B₂Mo₂Os (No. 58), (221) surface plane
functional: RPBE
energy of oxygen adsorption with the revised Perdew–Burke–Ernzerhof (RPBE) functional: -0.81 eV
energy of carbon adsorption with the revised Perdew–Burke–Ernzerhof (RPBE) functional: 0.63 eV
DFT-RPBE ΔΔE_ads(C − O): 1.437 eV

CuGa₂Ta (No. 123)
functional: r²SCAN
crystal density: 10.95 g/cm^3
signed distance to the hull of all other phases (positive above): 41 meV/atom
E_coh: 4.58 eV/atom
DOS at the Fermi level: 0.20 per eV per atom

FeMn₆N₂Zn (No. 123)
functional: r²SCAN
bulk elastic modulus: 124 GPa

Cu₂PdTi (No. 59)
functional: r²SCAN+rVV10
E_form: -0.31 eV/atom

chalcopyrite As₂MgSn
functional: vdW-DF3-opt2
net spin moment: 0.00 Bohr magnetons per atom

B2 PdSc, (221) surface plane
functional: r²SCAN
vacuum work function: 3.44 eV

Na2CeO3 (C2/c)
functional: HSE06
theoretical VBM–CBM gap: 4.36 eV

BaTl₈ (No. 139), (411) surface plane
functional: r²SCAN+rVV10
surface energy γ: 0.55 J m⁻²

Zn2Si2Sb3P (C2)
functional: r²SCAN
net spin moment: 0.00 Bohr magnetons per atom

B₃₂C₁₆IrLa₁₆Pd₃₁ (No. 121)
functional: r²SCAN
atomic volume: 13.4 A^3/atom

Ag2SnTe2Se (Cmc21)
functional: a search for surface states (r²SCAN+rVV10)
theoretical extension of empty surface states into the gap from the conduction band edge: 0.00 eV
theoretical energy by which filled surface states extend into the bandgap: 0.00 eV
theoretical energy range of the band gap covered by surface states: 0.00 eV

Sc₄SeTe₂ (No. 166)
functional: r²SCAN
crystal density: 4.98 g/cm^3
signed distance to the hull of all other phases (positive above): 132 meV/atom
E_coh: 4.50 eV/atom
DOS at the Fermi level: 0.78 per eV per atom

AgMg₂Sc (No. 216)
functional: r²SCAN
shear modulus: 33 GPa
modulus of elasticity in tension: 84 GPa

HfSc₂Se₄ (No. 65)
functional: PBEsol
shear modulus: 46 GPa
modulus of elasticity in tension: 113 GPa

spinel CdS₄Y₂ (No. 227)
functional: r²SCAN
atomic volume: 25.4 A^3/atom

HfTi2AlN (Cmcm)
functional: r²SCAN
shear modulus: 115 GPa
modulus of elasticity in tension: 276 GPa